First-principles data

compound & symmetry & method & theoretical energy band gap [eV] \\
\hline
Ag$_2$CdI$_4$ & I-42m, #121 & HSE06 & 2.83 \\